Simulation summary

DFT-r2SCAN gives Ra3CoO4 (R-3c, #167) a cell volume per atom of 20.3 Å³/atom.
DFT-r2SCAN gives LaGdRh2Sn4 (Amm2, #38) a cell volume per atom of 24.3 Å³/atom.